DFT results

formula; symmetry; system; theory; remark; result
wurtzite BeO with Zn on 16.7% of the cation sites; -; stress-free, one quasi-random Be40Zn8O48 cell; DFT-HSE06; not checked against measurements; "lattice parameter a 2.782 angstrom; c lattice parameter 4.505 angstrom"
ordered In0.125Al0.875N; Cm; point defect Ti_{i}, chemically ordered alloy; DFT-HSE06; "a lower state may be missing; a further charge may be stable; this method missed its lab check"; "highest thermodynamically stable charge state 4 e; q_min (lowest stable charge state) 0.00 e"
β-Si3N4; -; point defect Os_{Si}, total magnetic moment 2 μB for q = +2 and 1 μB for q = +1; DFT-HSE06; "the spin is unsure; such energies were too low in their lab check"; "vertical emission energy for radiative electron capture at charge state +2 5.04 eV; vertical excitation energy from the VBM to the defect level, initial charge state +2 0.73 eV"
reaction RuCp(CO)2* → RuCp(CO)* + CO* on Ru(10-11); -; -; RPBE//rev-vdW-DF2; this method puts whole depositions too far uphill; energy of reaction with all species adsorbed separately -0.55 eV
SF6 adsorbed on OH-terminated amorphous InGaZnO4 (6.9 OH nm⁻²); -; adsorbed as the whole molecule, 0.86 per square nanometre; rev-vdW-DF2//r2SCAN+rVV10; "not checked against measurements; one small patch, and a learned potential made the glass; the surface is metastable, as it has a lower form"; adsorbate binding energy Eb (more negative = stronger binding) -0.27 eV
the gas-phase dissociative electron attachment e⁻ + IrO2I2 → IrOI2⁻ + O; -; -; CCSD(T)//ωB97X-D3(BJ); "not checked against measurements; a large triples correction"; thermodynamic threshold (T = 0 K) 0.63 eV
amorphous SiO2 between Mo(110) electrodes with 1.8 more O per nm²; -; model's 4 O atoms bonded to two Si and one Mo in the amorphous SiO2 in a stack; PBEsol on r2SCAN geometries; "atoms' shifts narrowly missed their lab check; one small model of the interface; the stack has a lower, rebuilt form; the shift's zero is unsure by a few tenths of an eV"; "average O 1s binding energy shift without final-state screening, with zero at the mean line in amorphous SiO2 at a distance of 3 to 5.5 Å from the metal 0.63 eV; minimum initial-state O 1s core-level shift relative to the mean line in amorphous SiO2 3 to 5.5 Å from the metal 0.28 eV; max. initial-state O 1s BE shift vs. the mean BE in a-SiO2, 3–5.5 Å from the metal 0.96 eV"
dissociation of gaseous Pt(CO)2(NH3) into Pt(CO)(NH3) and CO; -; -; PBE0-D3(BJ)//ωB97X-D3(BJ); not checked against measurements; 0 K bond dissociation energy 0.79 eV